Computed values

Task: estimate the PBEsol+D3 result for the (11-20) surface of InGaSb2 (space group P3m1) (9.1 Å film).
Answer: CBM depth below vacuum 3.9 eV

Task: estimate the PBE+D4 result for a sheet of rhombohedral Sb2Se3 (space group R-3m) (1 layer).
Answer: calculated energy gap 0.6 eV
Measurements on bulk Sb2Se3 (phase not stated) find a band gap of 1.2 eV (direct, approximate).

Task: estimate the PBE result for ordered Al0.75In0.25 (space group Pm-3m).
Answer: incompressibility 59 GPa

Task: estimate the PBEsol result for Se substituting for N (site 2 of 3) in NbMo3CN3 (space group P3m1) (1 in 12).
Answer: cell length a 2.918 Å, c lattice constant 11.50 Å, mean dopant–neighbour distance over the 6 closest atoms 2.391 Å and relative variation of the volume per atom 4.244 %

Task: estimate the PET-OMAD-S (machine-learned potential) result for ordered Hf0.5Zr0.5C(110) surface (space group P4/mmm) (7.0 Å thick film).
Answer: surface energy γ 1.9 J/m²

Task: estimate the WC result for HfTiV2O8 (space group Immm) (remark: doubtful: it includes the strain energy of another functional's geometry).
Answer: mixing energy relative to TiVO4 and HfVO4 in the Cmmm structure 5.874 meV/atom

Task: estimate the PET-OMat-S+D3(BJ) (machine-learned potential) result for a nanosheet of ordered Hf0.5Zr0.5S2 (space group P21/m) (1L).
Answer: energy of cleavage 0.4 J/m²

Q: What does PBEsol give for Zn3CdGe2Si2O12 (space group P1)?
A: The conduction-band effective mass is 0.26 m₀.

Q: What does HSE06@PBE give for a sheet of Ge2SbBiS5 (space group P3m1) (1 layer) (remark: doubtful)?
A: The CBM depth below vacuum is 4.9 eV.

Q: What does PBE+D3 give for a neutral F vacancy (site 1 of 3) in Mg3ZnF8 (space group Immm) (36-atom cell, from the pure elements) (remark: doubtful: it includes the strain energy of another functional's geometry)?
A: The E_form is 7.1 eV.

Task: estimate the PBEsol result for alpha-Ta2C(11-20) surface (4.6 Å thick film).
Answer: WF 3.7 eV

Q: What does PBE give for ordered Mg0.5Cd0.5Se(110) surface (space group I-42d) (17.0 Å thick film)?
A: The CBM depth below vacuum is 4.2 eV.